{"formula": "LiNbO3-type LiO3Ta", "case": "N_O, in the growth environment that most promotes this defect", "xc": "r²SCAN with HSE06 band edges", "formation energy with Fermi level in mid gap [eV]": 1.95}
{"formula": "silver cadmium indium sulfide AgCdInS3", "sg": "Cm, no. 8", "case": "Mg_In, in the growth environment that most promotes this defect", "xc": "r²SCAN+rVV10 with HSE06 band edges", "remark": "further charges may be stable", "formation energy with Fermi level in mid gap [eV]": 0.43}